DFT results

amorphous In-Ga-Zn-O (In:Ga:Zn = 5:1:6), In atom (bonded to 6 O at 2.14 to 2.26 Å), defect-free, melt-quenched sample 4 by LAK on r2SCAN geometries (remark: such values missed their lab check, which had only other elements; a learned potential made the glass) => ¹¹⁵In NQCC (C_Q) 127 MHz
amorphous In-Ga-Zn-O (In:Ga:Zn = 1:2:1), In atom (bonded to 5 O; 3.94 Å from the defect) at an O vacancy (charge 0; the missing O was bonded to 1 In and 2 Ga; nearest metals In at 1.6 Å, Ga at 1.7 Å, Ga at 2.1 Å, Ga at 3.5 Å and Ga at 3.7 Å) by HSE06 on r2SCAN geometries (remark: such values missed their lab check, which had only other elements; a learned potential made the glass; the sign means little, as η is near 1) => ¹¹⁵In NQCC (C_Q) 293 MHz
amorphous InGaZnO₄ with a low mass density of 5.24 g cm⁻³, In atom (bonded to 5 O; 2.70 Å from the defect) at interstitial H (charge -1; as H on metal; nearest metals Ga at 1.6 Å, Ga at 2.5 Å, In at 2.7 Å, Ga at 3.2 Å and Ga at 3.8 Å) by HSE06 on r2SCAN geometries (remark: such values missed their lab check, which had only other elements; a learned potential made the glass; usually not the lowest form at this charge) => ¹¹⁵In NQCC (C_Q) 143 MHz
amorphous In-Ga-Zn-O (In:Ga:Zn = 2:1:3), In atom (bonded to 6 O; 2.49 Å from the defect) at interstitial H (charge -1; as a hydroxyl; nearest metals Zn at 2.3 Å, Zn at 2.4 Å, Zn at 2.5 Å, In at 2.5 Å and Zn at 2.7 Å) by HSE06 on r2SCAN geometries (remark: such values missed their lab check, which had only other elements; a learned potential made the glass; it may ionize in a larger cell; metals trap two of the electrons, and in HSE06 such forms are almost never as stable as charge +1; includes a lasting rearrangement of the glass) => ¹¹⁵In NQCC (C_Q) -163 MHz
amorphous In-Ga oxide (In:Ga = 2:1), In atom (bonded to 6 O; 3.96 Å from the defect) at an O vacancy (charge +2; the missing O was bonded to 1 In and 2 Ga; nearest metals Ga at 2.1 Å, In at 2.4 Å, Ga at 2.6 Å, In at 3.3 Å and In at 3.3 Å) by LAK on r2SCAN geometries (remark: such values missed their lab check, which had only other elements; a learned potential made the glass; the sign means little, as η is near 1) => ¹¹⁵In NQCC (C_Q) 107 MHz
amorphous In-Zn oxide (In:Zn = 1:3), In atom (bonded to 5 O; to 6 O without the defect; 3.98 Å from the defect) at interstitial H (charge +1; as a hydroxyl; nearest metals Zn at 2.4 Å, Zn at 2.5 Å, Zn at 2.5 Å, Zn at 2.5 Å and In at 2.6 Å) by LAK on r2SCAN geometries (remark: such values missed their lab check, which had only other elements; a learned potential made the glass) => ¹¹⁵In NQCC (C_Q) 271 MHz
amorphous In-Zn-O with In:Zn = 1:1, In atom (bonded to 5 O; 2.51 Å from the defect) at interstitial H (charge +1; as a hydroxyl; nearest metals In at 2.5 Å, In at 2.6 Å, In at 2.9 Å, In at 3.2 Å and Zn at 3.2 Å) by r²SCAN (remark: such values missed their lab check, which had only other elements; a learned potential made the glass; includes a lasting rearrangement of the glass) => ¹¹⁵In NQCC (C_Q) 234 MHz, electric field gradient asymmetry parameter 0.48
amorphous In-Ga-Zn oxide (In:Ga:Zn = 3:1:1), In atom (bonded to 6 O; 3.89 Å from the defect) at an O vacancy (charge +2; the missing O was bonded to 3 In; nearest metals In at 2.1 Å, In at 2.2 Å, In at 2.3 Å, In at 3.2 Å and In at 3.3 Å) by HSE06 on r2SCAN geometries (remark: such values missed their lab check, which had only other elements; a learned potential made the glass; the sign means little, as η is near 1) => ¹¹⁵In NQCC (C_Q) -192 MHz
amorphous In-Ga-Zn-O (In:Ga:Zn = 2:1:1), In atom (bonded to 5 O; 3.32 Å from the defect) at an O vacancy (charge +2; the missing O was bonded to 1 In and 2 Ga; nearest metals In at 2.1 Å, Ga at 2.6 Å, Ga at 2.7 Å, Zn at 3.2 Å and In at 3.3 Å) by r²SCAN (remark: such values missed their lab check, which had only other elements; a learned potential made the glass) => ¹¹⁵In NQCC (C_Q) 208 MHz, electric field gradient asymmetry parameter 0.68
amorphous In-Zn-O with In:Zn = 1:2, In atom (bonded to 6 O; 2.91 Å from the defect) at interstitial H (charge -1; as a hydroxyl; nearest metals Zn at 2.5 Å, Zn at 2.5 Å, Zn at 2.7 Å, In at 2.9 Å and Zn at 3.1 Å) by LAK on r2SCAN geometries (remark: such values missed their lab check, which had only other elements; a learned potential made the glass; it may ionize in a larger cell; metals trap two of the electrons, and in HSE06 such forms are almost never as stable as charge +1; includes a lasting rearrangement of the glass) => ¹¹⁵In NQCC (C_Q) 248 MHz
amorphous In-Ga-Zn-O (In:Ga:Zn = 1:1:2), In atom (bonded to 6 O at 2.05 to 2.48 Å), defect-free, melt-quenched sample 5 by HSE06 on r2SCAN geometries (remark: such values missed their lab check, which had only other elements; a learned potential made the glass) => ¹¹⁵In NQCC (C_Q) 86 MHz
In₂O₃ (amorphous), In atom (bonded to 6 O; to 5 O without the defect; 2.52 Å from the defect) at interstitial H (charge +1; as a hydroxyl; nearest metals In at 2.5 Å, In at 2.6 Å, In at 2.7 Å, In at 2.8 Å and In at 3.0 Å) by HSE06 on r2SCAN geometries (remark: such values missed their lab check, which had only other elements; a learned potential made the glass) => ¹¹⁵In NQCC (C_Q) 316 MHz